Compound & Case & Functional & Remark & X-ray absorption cross-section σ at O K-edge peak 1 of 3 [Mb] & Oxygen K-edge photoabsorption cross section at peak 2 of 3 [Mb] & O K-edge XANES intensity at the top of peak 3 of 3 (as a cross section) [Mb] \\
\hline
a-GaZnO (Ga:Zn = 1:1) & O atom (neighbours Ga at 1.83 Å (which has 4 O), Ga at 1.83 Å (4 O), Zn at 1.99 Å (4 O)), quenched structure 4, no defects, broadening of 1 eV, energy axis shifted so the ZnO peak matches experiment & r2SCAN with a full core hole & not checked against measurements; a learned potential made the glass & 1.05 & 0.86 & 0.44 \\